Simulation summary

Q: What does r2SCAN on PBEsol geometries give for Ag_Ru at an edge ⟨a⟩ dislocation with a prismatic glide plane in Ru (P63/mmc) (b = 1/3⟨11-20⟩, line direction [0001], slip plane (1-100), one defect per 8.5 Å of dislocation line) (remark: this method missed its lab check in other metals)?
A: The segregation energy to the dislocation, sign chosen so that positive means attraction is 1.62 eV.